First-principles data

tetragonal thorium oxide telluride (ThOTe) (P4/nmm) by PBEsol => B$_{0}$ 101 GPa